First-principles data

compound; symmetry; system; theory; remark; result
C2H6N10O2; P-1; -; r2SCAN+D3(BJ); doubtful: two programs disagree under rVV10; electron effective mass m* 4.51 m₀
NbWAl6; Cmmm, #65; -; OFR2; -; electronic density of states near the Fermi level (within about 0.4 eV) 0.347 states/eV per atom
Ga4NP2As; P3m1, #156; -; DFT (r2SCAN); -; calculated VBM–CBM gap 0.0 eV
Sc4PdNi3; R-3m, #166; under biaxial strain of -1% in the (0001) plane; DFT (r2SCAN); -; "electronic density of states near the Fermi level (within about 0.2 eV) 0.652 states/eV per atom; energy relative to the unstrained structure 2.070 meV/atom; average in-plane stress (tensile positive) -1.947 GPa"
CaFeOTe; P2_1/m, #11; under biaxial strain of +2% in the (001) plane; DFT (PBEsol); -; magnetization M 0.0 Bohr magnetons per atom
GaBN2; P-4m2, #115; -; B1WC; -; calculated minimum direct band gap 4.824 eV
C8H7BrO2; P-1, #2; external pressure of 8 GPa; GAM; doubtful; harmonic mean of the directional hole effective masses 1.987 m₀
GaBPAs; R3m; -1.2% biaxial strain in the (0001) plane; hybrid DFT (HSE06); -; lattice strain perpendicular to the (0001) planes 0.383 %